| Formula | Symmetry | Theory | Result |
|---|---|---|---|
| KTl3Se2 | #12 | r²SCANh | V/N 33 Å^3/atom |
| 2H-LiNbSe2 | - | DFT-r2SCAN | calculated direct gap Eg^dir 1.42 eV |
| Fe3CoAl4 | #123 | DFT-r2SCAN | total magnetic moment per atom 0.0 μB/atom |
| PbSb2Te4 | #166 | r²SCAN+rVV10 | volumetric mass density 6.87 g/cm3; energy of cohesion 2.90 eV atom⁻¹ |
| Ba(ClO3)2·H2O | #15 | DFT-HSE06 | calculated Eg 7.1 eV |
| NiPdO2 (01-12) | #166 | DFT-r2SCAN | work function φ 5.3 eV |
| FeRh6B3 | #8 | DFT-r2SCAN | E_form -0.3 eV atom⁻¹ |
| Gd3CoAl3Si2 (11-20) | #189 | DFT-r2SCAN | surface formation energy 1.4 J m⁻² |